Simulation summary

r²SCAN run on triclinic AsGaSSe₃ (P1, triclinic) finished: lowest optical phonon frequency at Γ (imaginary shown as negative) = 51.65 cm-1
PBEsol run on AlB2-type CaSi2 (P6/mmm), at 2.5 GPa finished: lowest optical phonon frequency at Γ (imaginary shown as negative) = 64.13 cm-1